Computed values

Within SevenNet-l3i5 (machine-learned potential), Co4Ni4N (Pmm2) (2 + 2 superlattice) is found to have a volume of 10.4 Å³ per atom. Within rev-vdW-DF2, HfZrTi₂Te₈ (No. 10) (1/1 SL) is found to have a volume of 28.1 Å³ per atom. Within DFT (r2SCAN), Y₄PdAuPb₂ (No. 6) (1/1 SL) is found to have a formation energy of -0.85 eV per atom. Within MACE-MPA-0 (machine-learned potential), ZnCdGa₂O₅ (No. 160) (2/2 SL) is found to have a volume of 12.2 Å³ per atom. Within DFT-PBEsol, MgLaCu₂ (No. 194) is found to have a volume of 20.0 Å³ per atom. Within DFT (r2SCAN), CdSSe2 (C2/m) is found to have a mean distance from S to its 4 nearest neighbours of 2.540 Å. Within DFT-PBEsol, SrAu2Sn2 (P4/nmm) is found to have a volume of 24.6 Å³ per atom. Within PBEsol+DMFT, Ti₂C (No. 164) is found to have a largest lasting moment of a d shell in the paramagnet of 0.109 μB, a largest instantaneous moment of a d shell of 1.561 μB and a mass enhancement of the quasiparticles of 1.134. TaNbCr₃Co (No. 10) (1/1 SL) was studied in DFT-PBEsol, where its calculated band gap equals 0.00 eV. TaMoIr₄Co₂ (No. 5) (2/2 SL) was studied in DFT (r2SCAN), where its density equals 17.55 g/cm³, its mean distance to the nearest neighbour equals 2.614 Å, its lattice constant a equals 9.418 Å, its lattice constant b equals 5.396 Å, its lattice constant c equals 8.668 Å and its β of the conventional cell equals 90.00 °. orthorhombic RuB₂ was studied in PBEsol+DMFT, where its largest lasting moment of a d shell in the paramagnet equals 0.000 μB, its largest instantaneous moment of a d shell equals 1.505 μB and its mass enhancement of the quasiparticles equals 1.074. CaRu₂SiGe (No. 107) was studied in DFT-PBEsol, where its volume equals 17.1 Å³ per atom. Within BEEF-vdW, Zr₄C (No. 221) is found to have a formation energy of -0.27 eV per atom. Within DFT-PBEsol, Ti2Nb2C3 (C2/m) is found to have a volume of 11.8 Å³ per atom. Within DFT (r2SCAN), Fe6AlCd (Pm-3) (1 + 1 superlattice) is found to have a formation energy of 0.14 eV per atom. Sc4Te2SeS (R3m) (2 + 2 superlattice) was studied in DFT (r2SCAN), where its volume equals 22.0 Å³ per atom.